When a single Mo adatom at a triangular-microfacet step edge (B step) on the (111) face of Pt is calculated with PBEsol (remark: the adatom is metastable, as it's lower once it enters or rearranges the surface), the energy at the step's foot relative to the terrace is -1.177 eV.
We ran optB88-vdW//rev-vdW-DF2 on the reaction Ru(acac)* → Ru(CH3C(O)CHC(CH2)O)* + H* on Ru(10-15) (acac: acetylacetonate) (remark: this method puts whole depositions too far uphill) and found that its reaction energy (each species adsorbed separately) is -0.63 eV.
When the gas-phase dissociative electron attachment e⁻ + SiF3(NHtBu) → SiF2(NHtBu) + F⁻ is calculated with ωB97M-V//ωB97X-D3(BJ) (remark: not checked against measurements), the thermochemical threshold energy at 0 K is 3.73 eV.
When the gas-phase electron-impact dissociative ionization TeBr + e⁻ → Te⁺ + Br + 2e⁻ is calculated with B2GP-PLYP-D3(BJ)//ωB97X-D3(BJ) (remark: not checked against measurements), the thermochemical threshold energy at 0 K is 11.07 eV.
When Cu substituting for Hf (Cu_Hf) in monoclinic HfO2 [P21/c, monoclinic] (charge 0, spin 1/2, about C1 symmetry, nucleus: Hf with 7 O at 2.06 to 2.16 Å, 2.06 Å from the atom with the most spin) is calculated with r²SCAN on HSE06 geometries (remark: hardly checked against measurements for such a metal; a lower, rearranged state exists; the isotropic part lacks core polarization), the isotropic ¹⁷⁷Hf hyperfine coupling a is -23.7 MHz and the axial ¹⁷⁷Hf hyperfine coupling b (A∥ = a + 2b) is 0.68 MHz.
When V_O in a-Ga-Zn-O (Ga:Zn = 2:1) (sample-averaged) is calculated with HSE06 (remark: a learned potential made the glass; not checked against measurements; the RPA puts such levels lower in energy), the transition level below conduction band (+2/0, between each charge's most stable site) is 0.29 eV.
When As on Si's site in β-Si3N4 [P63/m] (charge -1, As relaxed off the site, like an interstitial beside a vacancy, no free-carrier scattering, 1e20 defects/cm³, averaged over directions) is calculated with HSE06 (partly with r²SCAN force constants) + T-matrix and Boltzmann transport (remark: the same calculation in r2SCAN missed its lab check on dopants that give free carriers; may not be converged in the phonon mesh; this method makes the pure crystal's conductivity far too high), the lattice thermal conductivity at 300 K (with only the defect's mass change) is 120 W/(m K).
When the elementary step SiHI* → SiI* + H* on the Ni-terminated (100) surface of δ-Ni2Si (axes b < a < c) is calculated with rev-vdW-DF2, the Si-H distance in the transition state (breaking bond) is 2.02 Å, the magnitude of the transition state's imaginary frequency (rigid slab) is 444 cm-1, the net Bader charge on the adsorbate in the transition state is 0.00 e and the zero-point correction to the forward barrier is -0.07 eV.
We ran RPBE on rescaled r²SCAN geometries on the Si_Al-O_i pair in Al [Fm-3m, cubic] (supercell of 108 sites, pair distance 4.41 Å, 1 shared host neighbour, O with 4 neighbouring Al) (remark: not checked against measurements; takes r2SCAN's k-mesh correction, which is too large for this functional) and found that its binding energy (positive if they attract) is -0.003 eV.
When Cp adsorbed on Al/Ir-terminated IrAl(110) is calculated with rev-vdW-DF2, the net Bader charge on the adsorbate is -0.39 e, the work function change on adsorption (one adsorbate per 1.02 nm²) is -0.71 eV and the highest harmonic wavenumber of the adsorbate is 3123 cm-1.
When Sc substituting for Si (Sc_Si) in α-quartz SiO2 [P3221, trigonal] (charge +1, spin 1, about C1 symmetry, nucleus: O with 2 Si at 1.62 Å, 5.2 Å from the atom with the most spin) is calculated with PBEsol on HSE06 geometries (remark: a lower, rearranged state exists), the isotropic ¹⁷O hyperfine coupling a is -0.69 MHz, the axial ¹⁷O hyperfine coupling b (A∥ = a + 2b) is -9.54 MHz, the quadrupole coupling eQVzz/h of ¹⁷O is -4.58 MHz and the net spin on the atom (in its Voronoi cell) is 0.114 electrons.
We ran r²SCAN-D4//ωB97X-D3(BJ) on e + RuBr(CO)4 → Br + Ru(CO)4+ + 2e (dissociative ionization, gas phase) (remark: not checked against measurements) and found that its thermochemical threshold energy at 0 K is 10.18 eV.
We ran B2GP-PLYP-D3(BJ)//ωB97X-D3(BJ) on the gas-phase dissociative ionization e⁻ + TiH3Cl → TiH3⁺ (rearranged) + Cl + 2 e⁻ (remark: not checked against measurements) and found that its thermochemical threshold energy at 0 K is 11.50 eV.
We ran r²SCAN+rVV10 on SiH3(NMe2) adsorbed on bare GaAs(110) (adsorbed as the whole molecule, 0.74 per square nanometre) and found that its deformation energy of the surface is 0.33 eV, its deformation energy of the adsorbate is 0.26 eV, its interaction energy of the deformed adsorbate and surface is -1.55 eV and its nonlocal dispersion term of the adsorption energy is -0.39 eV.
When Ta substituting for Ga (Ta_Ga) in cubic GaSb (growth conditions chosen to minimise the dopant's formation energy, chemical potentials of -0.41 eV (Ta) and -0.32 eV (Ga) referenced to the elements) is calculated with r²SCAN+rVV10 with HSE06 band edges (remark: an unsure finite-size correction; the defect may not keep this charge in a larger cell; not checked against measurements), the formation energy with Fermi level at valence band top (charge +2) is 3.01 eV and the formation energy with Fermi level at valence band top (charge -3) is 6.32 eV.
We ran r2SCAN on a H–vacancy defect pair (H_i–V_Ga) in cubic GaP (charge state 0, C_3v symmetry) and found that its bond length H-P (at the defect, 64-site cell, one k-point) is 1.417 Å and its net spin moment is 2 μB.